Calculated properties

Fe3NiAu4 (space group P2/m) by LDA (VWN) (remark: doubtful: it includes the strain energy of another functional's geometry) → alloy formation enthalpy from the P2/m parent compounds Fe3Ni5 and Fe3Au5 9.117 meV per atom
Au3 Fe3 Ni2 (space group P2/m) by LDA (VWN) (remark: doubtful: it includes the strain energy of another functional's geometry) → alloy formation enthalpy from the P2/m parent compounds Fe3Ni5 and Fe3Au5 15.32 meV per atom